Computed values

| formula | case | method | remark | result |
|---|---|---|---|---|
| interface of β-Al1.25In0.5Ga0.25O3 with β-Ga2O3 on β-Ga2O3(001) | - | a dielectric-dependent hybrid with spin–orbit coupling | this method failed a lab check: barrier for holes | valence-band edge of the first layer above that of the second layer -0.145 eV |
| Co substituting for Mo at the MoSi2(110)/Si(111) interface | 1.95×10¹⁴ per cm² | hybrid DFT (HSE06) | an idealized interface; the same calculation in r2SCAN failed its lab check | barrier height for electrons (ΦB,n) 0.10 eV; Schottky barrier height for holes 1.05 eV |
| Al(110)/Sc2Te3(001) | - | r2SCAN+rVV10 | - | shortest interatomic distance across the interface 2.73 angstrom; dipole-induced potential shift at the interface -0.56 eV |
| Pb(001) on PbWO4(001) (scheelite structure) | - | r2SCAN+rVV10 | this method failed a lab check: a work of adhesion's change between two substrates | W_sep 0.34 J/m^2; metal–substrate work of adhesion Wa (not exceeding 2σ_metal) 0.34 J/m^2; Young–Dupré contact angle 105 degrees |
| film of TiSi2(010) (Cmcm) on TiCoSb(110) | - | r2SCAN+rVV10 with HSE06 band edges | this method failed a lab check: a barrier's change between two metals on one substrate | Ec − EF at the interface 0.47 eV; EF − Ev at the interface 0.93 eV |
| YIr2(111)/PdCoO2(0001) | - | r2SCAN+rVV10 | - | W_sep 4.62 J/m^2; shortest interatomic distance across the interface 1.96 angstrom; work function difference (film minus the substrate) -4.22 eV |
| Os/diamond(111) interface | - | DFT (r2SCAN) | - | specific interface energy γi 3.94 J/m^2 |
| I4/mcm Fe2B(101) on P4/mmm K2PtCl4(111) | - | r2SCAN+rVV10 with HSE06 band edges | this method failed a lab check: a barrier's change between two metals on one substrate | Ec − EF at the interface 0.55 eV; EF − Ev at the interface 2.52 eV |